When a neutral F interstitial (F_i) in LiInRh4O8 [F-43m, No. 216] (28-atom supercell) is calculated with r²SCAN, the greatest distance moved by any host atom is 0.127 Å. We ran PET-OMat-S+D3(BJ) (machine-learned potential) on the (11-20) surface plane of Hg3S2Se [P3m1, No. 156] (6.3 Å thick) and found that its surface energy γ is 0.36 J/m². We ran r²SCAN on the (001) surface of Mo2Pd3 [I4/mmm] (9.9 Å film) and found that its D(E) averaged from about 0.2 eV below to about 0.2 eV above EF is 0.793 states/eV per atom. We ran HSE on Co substituting for Ni (next to 3 Ge and 3 Si) in Pt4Ni4Ge5Si3 [Cm] (1 in 8) (remark: doubtful: it includes the strain energy of another functional's geometry) and found that its substitution energy is 0.43 eV.